Calculated properties

Calculations on Se substituting for S (site 1 of 2) in SrB$_2$S$_4$ [P2/m, no. 10] (1 in every 16 substituted) with LDA yield a computed widest gap near the Fermi level of 2.295 eV and a computed gap between filled and empty levels of 2.295 eV.

With HSE06+D3(BJ), we obtain for Zn substituting for Hg in CdHg$_2$S$_3$ (cadmium mercury sulfide) [C2, no. 5] (1 in every 8 substituted) a computed widest gap near the Fermi level of 2.114 eV and a computed gap between filled and empty levels of 2.114 eV.

With HSE06, we obtain for Mn substituting for Ni in MgNiO$_2$ (magnesium nickel oxide) [Pmmm, no. 47] (1 in every 8 substituted) a computed widest gap near the Fermi level of 3.521 eV, a computed gap between filled and empty levels of 3.521 eV, a net spin moment of the cell of 3 μB and a largest spin moment on one atom of 4.331 μB.

Calculations on Te substituting for I in AuI (gold iodide) [Cmme, no. 67] (1 in every 16 substituted) with HSE06+D3(BJ) yield a computed widest gap near the Fermi level of 1.123 eV, a net spin moment of the cell of 1 μB and a largest spin moment on one atom of 0.586 μB.